First-principles data

| Crystal | Case | Functional | Remark | Thermochemical threshold at 0 K [eV] |
|---|---|---|---|---|
| gas-phase dissociative electron attachment e⁻ + HfCpH2 → HfH2 + Cp⁻ | - | CCSD(T)//ωB97X-D3(BJ) | not checked against measurements | 2.98 |
| electron-impact cracking of AlH₃(CO) gas to AlH₃⁺ + CO + 2e⁻ | - | CCSD(T)//ωB97X-D3(BJ) | not checked against measurements | 10.85 |
| GeCl⁻ formation through loss of neutral NH₂ in DEA to gaseous GeCl(NH₂) | - | CCSD(T)//ωB97X-D3(BJ) | not checked against measurements | 2.49 |
| gas-phase ion-pair formation e⁻ + AlMe2(SH) → AlMe2⁺ + SH⁻ + e⁻ | - | ωB97M-V//ωB97X-D3(BJ) | not checked against measurements | 8.01 |
| EI fragmentation FeO(OH)₂ + e⁻ → [OH]⁺ + FeO(OH) + 2e⁻ (gas phase) | - | r2SCAN-D4//ωB97X-D3(BJ) | not checked against measurements; the double hybrid and the other functionals disagree; a ground state's spin is unsure | 16.41 |
| gas-phase dissociative electron attachment e⁻ + CF3CF2CHF2 → n-C3F7⁻ + H | parent molecule: 1,1,1,2,2,3,3-heptafluoropropane | B2GP-PLYP-D3(BJ)//ωB97X-D3(BJ) | not checked against measurements | 2.35 |
| the gas-phase dissociative ionization e⁻ + GeH2(NMe3) → GeH2 + NMe3⁺ + 2 e⁻ | - | PBE0-D3(BJ)//ωB97X-D3(BJ) | not checked against measurements | 8.77 |
| gas-phase ion-pair formation e⁻ + GaMe3(NMe3) → GaMe2(NMe3)⁺ + CH3⁻ + e⁻ | - | ωB97M-V//ωB97X-D3(BJ) | not checked against measurements | 8.01 |
| the gas-phase dissociative electron attachment e⁻ + IrF3(OH) → IrF2(OH)⁻ + F | - | ωB97M-V//ωB97X-D3(BJ) | not checked against measurements | 1.03 |
| the gas-phase ion-pair formation e⁻ + HfMe → Hf⁺ + CH3⁻ + e⁻ | - | CCSD(T)//ωB97X-D3(BJ) | not checked against measurements; an atom's spin-orbit lowering may be too small | 9.35 |
| the gas-phase dissociative electron attachment e⁻ + AuBr2 → AuBr⁻ + Br | - | PBE0-D3(BJ)//ωB97X-D3(BJ) | not checked against measurements | 0.23 |
| gas-phase dissociative ionization e⁻ + SiEt2Cl2 → SiEt2Cl + Cl⁺ + 2 e⁻ | - | r2SCAN-D4//ωB97X-D3(BJ) | not checked against measurements | 17.87 |